Simulation summary

We ran HSE06 ΔSCF on r2SCAN geometries on a Ga atom (neighbours O at 1.90, 1.90, 1.91 and 1.96 Å; H at 1.90 Å; nearest metal Ga at 3.10 Å; 1.9 Å from the defect) at an O vacancy holding one H (charge +1; as H on metal; the missing O was bonded to 1 In and 2 Ga; nearest metals Ga at 1.9 Å, Ga at 2.1 Å, In at 2.3 Å, Zn at 2.8 Å and Zn at 3.1 Å) in amorphous InGaZnO4 (remark: not checked against measurements; a learned potential made the glass; includes a lasting rearrangement of the glass; without the cell's charged background, about 0.2 eV higher per unit of positive charge) and found that its Ga 2p core-level binding energy shift relative to the Ga average in the defect-free film is 0.07 eV. When a metal with a share of the trapped electrons at an O vacancy holding one H (charge -1; with two electrons trapped on metals) in amorphous Ga-Zn oxide (Ga:Zn = 2:1) is calculated with r2SCAN ΔSCF (remark: not checked against measurements; a learned potential made the glass; without the cell's charged background, about 0.2 eV higher per unit of positive charge; some sites include a lasting rearrangement of the glass; most sites are probably less stable than at charge +1), the site-averaged Ga 2p CLS (11 Ga sites, site BE minus mean Ga BE in the defect-free film) is -0.48 eV, the lowest shift in Ga 2p core-electron binding energy (ΔCEBE) among 11 gallium sites, measured from the gallium mean in the defect-free film is -0.87 eV and the Ga 2p BE shift vs. the defect-free film's Ga mean (highest of 11 sites occupied by Ga) is -0.20 eV. When a Ga atom (neighbours O at 1.90, 1.92, 1.93, 1.95 and 2.00 Å; nearest metal Ga at 2.89 Å; 2.28 Å from the defect) at an O vacancy (charge +2; the missing O was bonded to 1 Ga and 2 Zn; nearest metals Ga at 2.3 Å, Zn at 2.9 Å, Ga at 2.9 Å, Zn at 2.9 Å and Ga at 3.3 Å) in non-crystalline Ga-Zn oxide of metal composition Ga:Zn = 5:1 is calculated with HSE06 ΔSCF on r2SCAN geometries (remark: not checked against measurements; a learned potential made the glass; without the cell's charged background, about 0.2 eV higher per unit of positive charge), the Ga 2p core-level binding energy shift relative to the Ga average in the defect-free film is 0.37 eV. When a Ga atom (neighbours O at 1.88, 1.88, 1.95 and 2.02 Å; H at 1.71 Å; nearest metal In at 3.01 Å; 1.71 Å from the defect) at an O vacancy holding one H (charge +1; as H on metal; the missing O was bonded to 1 In and 2 Ga; nearest metals Ga at 1.8 Å, In at 2.1 Å, Ga at 2.8 Å, Ga at 3.2 Å and Ga at 3.2 Å) in amorphous phase of In-Ga-Zn-O with 1:3:2 cation stoichiometry is calculated with HSE06 ΔSCF on r2SCAN geometries (remark: not checked against measurements; a learned potential made the glass; without the cell's charged background, about 0.2 eV higher per unit of positive charge), the Ga 2p core-level binding energy shift relative to the Ga average in the defect-free film is 0.05 eV. When a Ca substitutional on Ga (Ca_Ga) in beta-Ga2O3 (C2/m) (charge -1, on the Ga site with 6 O at 1.94 to 2.07 Å, atom: Ga with 6 O at 1.89 to 2.07 Å, 3.1 Å from the defect) is calculated with HSE06 ΔSCF on r2SCAN geometries (remark: such values missed their lab check, which had only other elements), the Ga 2p binding energy shift with respect to the corresponding site in the pristine bulk is -0.52 eV and the Ga 2p binding energy minus its site-averaged value in the defect-free lattice is -0.56 eV. When a Ga atom (neighbours O at 1.81, 1.81, 1.87 and 1.88 Å; nearest metal In at 2.98 Å) in non-crystalline In-Ga oxide of metal composition In:Ga = 3:1 (pristine, quenched model 2) is calculated with HSE06 ΔSCF on r2SCAN geometries (remark: not checked against measurements; a learned potential made the glass), the Ga 2p core-level binding energy shift relative to the Ga average in the defect-free film is -0.37 eV. We ran r2SCAN ΔSCF on a Ga atom (neighbours O at 1.80, 1.82, 1.85 and 2.01 Å; nearest metal Zn at 2.87 Å; 2.4 Å from the defect) at interstitial H (charge +1; as a hydroxyl; nearest metals Ga at 2.4 Å, In at 2.6 Å, In at 2.6 Å, Zn at 2.7 Å and Zn at 2.9 Å) in amorphous phase of In-Ga-Zn-O with 1:3:6 cation stoichiometry (remark: not checked against measurements; a learned potential made the glass; without the cell's charged background, about 0.2 eV higher per unit of positive charge) and found that its Ga 2p core-level binding energy shift relative to the Ga average in the defect-free film is 0.02 eV. When the P-P pair (P_N–P_N) in wurtzite GaN (charge +2, atom: Ga with 2 N at 1.85 Å, 2 P at 2.26 Å and 1 Ga at 2.71 Å, 2.3 Å from the defect) is calculated with r2SCAN ΔSCF (remark: such values missed their lab check, which had only other elements), the EB(Ga 2p) − EB(Ga 2p, perfect crystal) is 1.30 eV, the initial-state contribution to the Ga 2p core-level shift relative to the perfect crystal is 1.88 eV and the ΔEB(Ga 2p) due to final-state effects (vs. the pristine host) is -0.58 eV. When a Cu interstitial defect (Cu_i) in zinc-blende GaAs (charge +1, atom: Ga with 4 As at 2.44 to 2.50 Å and 1 Cu at 2.87 Å, 2.9 Å from the defect) is calculated with HSE06 ΔSCF on r2SCAN geometries (remark: such values missed their lab check, which had only other elements; one k-point can split like atoms by about 0.3 eV), the EB(Ga 2p) − EB(Ga 2p, perfect crystal) is 0.30 eV. When As on Si's site next to Ga on Si's site in α-quartz SiO2 (P3221) (charge 0, atom: Ga with 4 O at 1.79 to 1.89 Å, part of the defect) is calculated with PBEsol ΔSCF on r2SCAN geometries (remark: such values missed their lab check, which had only other elements), the Ga 2p core-level binding energy shift relative to substitutional Ga on the Si site in charge state -1 is 1.25 eV. We ran LAK ΔSCF on r2SCAN geometries on a random atom in amorphous In-Ga-Zn oxide (In:Ga:Zn = 4:2:3) (defect-free) (remark: not checked against measurements; a learned potential made the glass) and found that its avg. ΔBE(Ga 2p) (12 sites, vs. mean Ga BE of the defect-free film) is -0.08 eV, its Ga 2p chemical shift with respect to the average Ga 2p binding energy in the defect-free film, lowest of 12 sites is -0.63 eV, its Ga 2p binding energy minus its mean over Ga atoms in the defect-free film, highest of 12 sites is 0.32 eV, its Ga 2p binding energy shift scatter (1σ, 12 sites) is 0.27 eV, its mean Ga 2p binding energy of the 9 sites bound to 4 O minus that of all Ga atoms in the defect-free film is -0.11 eV and its mean Ga 2p binding energy of the 3 sites bound to 5 O minus that of all Ga atoms in the defect-free film is 0.01 eV. When a Ga atom (bonded to 4 O at 1.81 to 1.90 Å; 2.5 Å from the defect's centre; 3.3 Å into the amorphous In3GaZn2O8 from the interface) at an O vacancy (charge +2; 2.8 Å into the amorphous In3GaZn2O8 from the interface) in a stack of a-Al2O3/a-In3GaZn2O8 stack is calculated with PBEsol ΔSCF on HSE06 geometries (remark: atoms' shifts narrowly missed their lab check; one small model of the interface; includes a wider rearrangement of the stack; atoms move off their sites), the EB(Ga 2p, with defect) − EB(Ga 2p, same atom without defect) is -0.09 eV, the ΔEB^initial(Ga 2p) vs. the same atom without the defect is 0.08 eV and the final-state component of the Ga 2p CLS vs. the same atom in the defect-free cell is -0.17 eV. When a Ga atom (bonded to 4 O at 1.77 to 2.08 Å; 5.0 Å from the defect's centre; 0.1 Å into the β-Ga2O3 from the interface) at an O vacancy with added H (charge +3; 4.6 Å into the β-Ga2O3 from the interface) in a stack of amorphous Al2O3 on β-Ga2O3(-201) is calculated with PBEsol ΔSCF on HSE06 geometries (remark: atoms' shifts narrowly missed their lab check; one small model of the interface; the glass has partly ordered; includes a wider rearrangement of the stack; atoms move off their sites; the passivant doesn't stay bonded at the defect), the EB(Ga 2p, with defect) − EB(Ga 2p, same atom without defect) is 1.19 eV, the ΔEB^initial(Ga 2p) vs. the same atom without the defect is 1.25 eV and the final-state component of the Ga 2p CLS vs. the same atom in the defect-free cell is -0.06 eV. When the nearest metal to an H on metal at an O vacancy holding one H (charge -1; with two electrons trapped on metals) in amorphous phase of In-Ga-Zn-O with 1:1:4 cation stoichiometry is calculated with HSE06 ΔSCF on r2SCAN geometries (remark: not checked against measurements; a learned potential made the glass; without the cell's charged background, about 0.2 eV higher per unit of positive charge; most sites may ionize in a larger cell; some sites include a lasting rearrangement of the glass; most sites are probably less stable than at charge +1), the site-averaged Ga 2p CLS (4 Ga sites, site BE minus mean Ga BE in the defect-free film) is -0.01 eV, the lowest shift in Ga 2p core-electron binding energy (ΔCEBE) among 4 gallium sites, measured from the gallium mean in the defect-free film is -0.32 eV, the Ga 2p BE shift vs. the defect-free film's Ga mean (highest of 4 sites occupied by Ga) is 0.24 eV, the site-averaged Zn 2p CLS (8 Zn sites, site BE minus mean Zn BE in the defect-free film) is 0.17 eV, the lowest shift in Zn 2p core-electron binding energy (ΔCEBE) among 8 zinc sites, measured from the zinc mean in the defect-free film is -0.14 eV and the Zn 2p BE shift vs. the defect-free film's Zn mean (highest of 8 sites occupied by Zn) is 0.60 eV. We ran HSE06 ΔSCF on r2SCAN geometries on a Ga atom (with a share of the trapped electrons; neighbours O at 1.93, 1.95, 2.05 and 2.12 Å; nearest metal Zn at 2.66 Å; 1.61 Å from the defect) at an O vacancy (charge 0; the missing O was bonded to 1 Ga and 2 Zn; nearest metals Ga at 1.6 Å, Zn at 1.7 Å, Zn at 1.7 Å, Zn at 3.0 Å and Zn at 3.2 Å) in amorphous phase of In-Ga-Zn-O with 5:1:3 cation stoichiometry (remark: not checked against measurements; a learned potential made the glass) and found that its Ga 2p core-level binding energy shift relative to the Ga average in the defect-free film is -0.02 eV. We ran PBEsol ΔSCF on HSE06 geometries on a Ga atom (bonded to 4 N at 1.88 to 2.29 Å; 2.0 Å from the defect's centre; 5.8 Å into the GaN from the interface at the N face (000-1) of GaN) at interstitial H (charge +1; 4.7 Å into the GaN from the interface at the Ga face (0001) of GaN) in a stack of SiO2/GaN (polar faces) (remark: atoms' shifts narrowly missed their lab check; one small model of the interface) and found that its Ga 2p binding energy shift referenced to the average in the interior of defect-free GaN is 1.01 eV, its initial-state term of the Ga 2p XPS chemical shift, measured from the mean peak position within the GaN layer of the defect-free model is 1.10 eV and its ΔEB(Ga 2p), final-state component, referred to the average line inside the GaN in the defect-free structure is -0.09 eV. When a Ga atom (neighbours O at 1.81, 1.82, 1.87 and 1.93 Å; nearest metal Ga at 2.91 Å; 3.95 Å from the defect) at an O vacancy (charge +2; the missing O was bonded to 4 In; nearest metals In at 2.1 Å, In at 2.2 Å, In at 2.5 Å, In at 2.7 Å and Ga at 3.7 Å) in non-crystalline In-Ga oxide of metal composition In:Ga = 1:1 is calculated with r2SCAN ΔSCF (remark: not checked against measurements; a learned potential made the glass; without the cell's charged background, about 0.2 eV higher per unit of positive charge), the Ga 2p core-level binding energy shift relative to the Ga average in the defect-free film is -0.09 eV. We ran PBEsol ΔSCF on HSE06 geometries on a Ga atom (bonded to 4 O at 1.79 to 1.85 Å; 3.1 Å from the defect's centre; 2.1 Å into the amorphous InGa3Zn2O8 from the interface) at C on O's site with added H (charge +3; 0.7 Å into the amorphous InGa3Zn2O8 from the interface) in a stack of amorphous HfO2 on amorphous InGa3Zn2O8 (remark: atoms' shifts narrowly missed their lab check; one small model of the interface; includes a wider rearrangement of the stack; atoms move off their sites; a lower structure may be missing) and found that its Ga 2p core-level shift with respect to the mean binding energy in the interior of a-InGa3Zn2O8 without the defect is 0.22 eV, its Ga 2p initial-state shift with respect to the average binding energy in the interior of the amorphous InGa3Zn2O8 without the defect is 0.24 eV and its Ga 2p binding energy shift arising from final-state effects, relative to the average line inside the amorphous InGa3Zn2O8 in the absence of the defect is -0.02 eV. When a Ga atom (bonded to 4 As at 2.49 to 2.83 Å; 2.5 Å from the defect's centre; 2.5 Å into the In0.5Ga0.5As from the interface) at an As dangling bond (backed by one As, one Ga and one In) (charge -1; 1.0 Å into the In0.5Ga0.5As from the interface) in a stack of Al2O3 on As-terminated In0.5Ga0.5As(001) is calculated with HSE06 ΔSCF (remark: atoms' shifts narrowly missed their lab check; one small model of the interface; the alloy is an ordered stand-in), the Ga 2p binding energy shift referenced to the average in the interior of defect-free In0.5Ga0.5As is -0.15 eV. We ran r2SCAN ΔSCF on HSE06 geometries on a Ga atom (bonded to 2 O at 1.85 to 1.95 Å and 2 As at 2.46 to 2.48 Å; 0.5 Å into the GaAs from the interface) in a stack of Al2O3 on GaAs(001) (Ga-term.) (remark: atoms' shifts narrowly missed their lab check; one small model of the interface) and found that its EB − ⟨EB⟩ for Ga 2p (average taken inside the GaAs) is 0.38 eV.